DFT-PBEsol predicts that a neutral O-site vacancy in cubic Sc3InO (Pm-3m) (calculated in a cell of 35 atoms) has a mean density of states in a window of roughly ±0.4 eV centred on EF of 0.750 states/eV per atom.

DFT (r2SCAN) gives the (110) surface of FePd2Zn (P4/mmm) (3.9 Å film) a total magnetic moment per atom of 0.86 μ_B/atom.